At the r2SCAN+rVV10 level, rhombohedral graphite (C) (R-3m) (at 1.5 GPa) shows a min. optical phonon freq. at Γ (imag. as negative) of 875.1 cm⁻¹.
According to r2SCAN meta-GGA, SrCaAgAs (F-43m) (remark: doubtful: the gap is so narrow that the bands may be crossed or inverted) has a computed direct band gap of 0.362 eV.
According to DFT (PBEsol), orthorhombic Zr2Ni2Sn (Cmmm, No. 65) (+0.75% biaxial strain in the (010) plane) (remark: without LO-TO splitting) has a top zone-centre optical mode of 254 cm⁻¹.
At the DFT (PBEsol) level, orthorhombic Y2Au2Te (Amm2, No. 38) shows a density of 9.030 g cm⁻³, an average nearest-neighbor distance of 2.948 Å and a mean Au–neighbor distance (3 nearest neighbors) of 2.634 Å.
At the DFT (PBEsol) level, Ag2SrO2 (C2/c) shows a formation energy from the elements of -1.17 eV per atom.
At the DFT (PBEsol) level, orthorhombic La2CP3 (Imm2, No. 44) shows a cell volume per atom of 19.2 Å³/atom.
At the r2SCAN+D3(BJ) level, monoclinic InSbS4 (P2/m, No. 10) (-0.5% uniaxial strain along [010]) shows a min. optical phonon freq. at Γ (imag. as negative) of 73.06 cm⁻¹.
According to PET-MAD-S 1.6 (machine-learned potential), trigonal Rb2LaAgI6 (P-3m1, No. 164) has a cell volume per atom of 43.9 Å³/atom.
At the MS1 level, rhombohedral KScTe2 (R-3m, No. 166) shows a formation energy from the elements of -1.36 eV per atom.
According to r2SCAN+SOC, CuScSe2 (I-42d) has a cell volume per atom of 24.2 Å³/atom.
At the N12 level, orthorhombic SrZnGa (Imm2, No. 44) shows a formation energy from the elements of -0.30 eV per atom.
At the optB86b-vdW level, cubic Zn4SnSiO8 (F-43m, No. 216) shows a computed direct band gap of 1.368 eV.
At the r2SCAN meta-GGA level, orthorhombic Ba2CoO3 (Immm, No. 71) shows a magnetic moment of 0.25 μB per atom.
According to HSEsol, monoclinic Rb2HfCl2I4 (C2/m, No. 12) (+0.5% uniaxial strain along [100]) has a computed direct band gap of 3.286 eV, an energy relative to the unstrained structure of 0.057 meV atom⁻¹ and a σ_uniaxial (tensile > 0) of 0.095 GPa.
According to PBEsol+U, orthorhombic SrCaPt2Ge6 (Amm2, No. 38) (on the lattice of BaSrPt2Ge6) has a DOS within ~0.2 eV of EF of 0.320 states/eV per atom.
According to r2SCAN+SOC, rhombohedral Na3Ag3Sb2 (R-3m, No. 166) (remark: doubtful) has an electron effective mass of 0.19 m₀.
According to DFT (PBEsol), hexagonal RhZn2Al6 (P-62m, No. 189) (remark: without LO-TO splitting) has a top zone-centre optical mode of 315 cm⁻¹.
According to r2SCAN+D4, monoclinic CsRb5Au2Br4 (C2/m, No. 12) (-1.5% biaxial strain in the (001) plane) has a static dielectric constant ε0 of 5.1.
At the r2SCAN meta-GGA level, tetragonal Rb2MgSiSe4 (I-42m, No. 121) (remark: doubtful) shows an electron effective mass of 0.59 m₀.
According to r2SCAN meta-GGA, cubic Co8N (Fm-3m, No. 225) (on the lattice of Mn8N) has a min. optical phonon freq. at Γ (imag. as negative) of 80.30 cm⁻¹.
At the PBE0-1/3 level, trigonal InGa3Te2S2 (P3m1, No. 156) (at 6 GPa) shows a computed bandgap of 1.68 eV.
At the DFT (PBEsol) level, tetragonal Hf2CO (I4_1/amd, No. 141) shows a DOS within ~0.2 eV of EF of 0.291 states/eV per atom, an isotropic shear modulus μ (Hill approximation) of 140.9 GPa, an E_VRH of 351.5 GPa, a C11 of 563.2 GPa, a C12 of 98.02 GPa and a C13 of 92.49 GPa.
According to DFT (PBEsol), cubic CoNi3Si8 (Pm-3m, No. 221) (-2.25% uniaxial strain along [110], other dimensions held) has an e-ph coupling constant of 0.167 and a 300 K electron mean free path of 27.31 nm.
At the rVV10 level, rhombohedral CuAlSe2 (R3m, No. 160) shows a min. optical phonon freq. at Γ (imag. as negative) of 49.20 cm⁻¹, an average κL at room temperature of 3.533 W/m·K and a direction-averaged lattice contribution to the thermal conductivity at room temperature with every element isotopically pure of 3.573 W/m·K.